When a Ga atom (neighbours O at 1.84, 1.90 and 1.91 Å; H at 1.53 Å; nearest metal Ga at 2.87 Å; 1.53 Å from the defect) at an O vacancy holding one H (charge -1; as H on metal; the missing O was bonded to 1 In, 2 Ga and 1 Zn; nearest metals Zn at 1.5 Å, Ga at 1.8 Å, Ga at 2.1 Å, Zn at 2.6 Å and In at 3.6 Å) in amorphous InGaZnO_x (In/Ga/Zn molar ratio 2/3/1) is calculated with HSE06 on r2SCAN geometries (remark: such values missed their lab check; a learned potential made the glass; metals trap two of the electrons, and in HSE06 such forms are almost never as stable as charge +1), the gallium-71 quadrupolar coupling C_Q is -38.8 MHz and the electric field gradient asymmetry parameter is 0.79.
When the gas-phase dissociation SnMe(OH)⁺ → SnMe + OH⁺ is calculated with ωB97M-V//ωB97X-D3(BJ) (remark: not checked against measurements), the 0 K dissociation energy is 8.66 eV.
We ran ωB97X-D3(BJ) on gaseous ZnCl(OCH2CF3) (name: chloro(2,2,2-trifluoroethoxo)zinc) and found that its d(Zn–Cl) is 2.083 Å, its d(Zn–O) is 1.791 Å and its Cl-Zn-O bond angle is 172 °.
When the aqueous reaction Si(OH)3-NHSiH3 + F⁻ + NH4⁺ (Si–N cleavage, silicon nitride cluster model) (associative reaction path, 1 M etchant as a preformed complex, 3 added explicit waters) is calculated with ωB97M-V/C-PCM//B3LYP-D4 (remark: this method missed its lab check), the ΔG of the reactant complex vs. separated reactants (25 °C) is 4.7 kJ mol⁻¹, the G_rel of the 1st TS (forming Si–F bond, 25 °C, zero at separated reactants) is 39.6 kJ mol⁻¹, the free-energy difference at 25 °C (first intermediate, an adduct, minus separated reactants) is 17.8 kJ mol⁻¹, the ΔG‡(TS2, H transfer) measured from the separated reactants at 25 °C is 39.8 kJ mol⁻¹, the Gibbs free energy of the second intermediate (adduct) relative to the separated reactants at 25 °C is 14.9 kJ mol⁻¹ and the product-complex free energy at 25 °C, referenced to the free reactants is -3.7 kJ mol⁻¹.
We ran HSE06 on a Ga-for-Si substitution (GaSi) in beta-carborundum (most stable geometry for each charge state) (remark: not checked against measurements) and found that its change in defect formation energy at -1.5% volumetric strain under hydrostatic deformation, charge state 0 is 99 meV, its change in defect formation energy at +1.5% volumetric strain under hydrostatic deformation, charge state 0 is -98 meV, its change in defect formation energy at -2% biaxial strain in the (001) plane, most favorable orientation, charge state 0 is 105 meV, its change in defect formation energy at +2% biaxial strain in the (001) plane, most favorable orientation, charge state 0 is -218 meV, its change in defect formation energy at -1% strain under uniaxial stress along [110] for charge state 0, most favorable orientation is 11 meV and its change in defect formation energy at +1% strain under uniaxial stress along [110] for charge state 0, most favorable orientation is -67 meV.
When the gas-phase reaction MoO(OiPr)4 → MoO(OH)(OiPr)3 + propene is calculated with transition-state theory on r2SCAN-D4//PBE0-D3(BJ) (remark: not checked against measurements), the log10 k∞ (s⁻¹) at 200 °C is -9.1, the log10 k∞ (s⁻¹) at 300 °C is -5.0 and the log10 k∞ (s⁻¹) at 400 °C is -2.2.
We ran r2SCAN+rVV10 on the coincidence interface of NiAl(110) with N-terminated wurtzite AlN(000-1) (domain-matched at 8:11 surface unit cells, 12.4° twist, AlN carrying strains of 3.7% and -2.7%) (remark: not checked against measurements; an idealized interface; the partner is strained, as a thick film wouldn't be; a lower structure may exist; its electronic or magnetic state is unsure) and found that its cleavage energy within the NiAl, with the interfacial NiAl layer remaining attached is 3.85 J m-2.
We ran harmonic transition-state theory on rev-vdW-DF2 on RhCl(PF3)2* + Zn* -> Rh(PF3)2* + ZnCl* on Rh (111) (remark: this method missed its lab check on barriers; the saddle is only one stage's, and another may be higher; DFT didn't follow the whole path) and found that its log10 of the forward reaction rate per site in s⁻¹ at unit coverages and 200 °C is 12.0, its log10 of the forward reaction rate per site in s⁻¹ at unit coverages and 300 °C is 12.1, its log10 of the forward reaction rate per site in s⁻¹ at unit coverages and 400 °C is 12.2 and its log10(k_rev/s⁻¹) at 300 °C, per site at unit coverages is 12.4.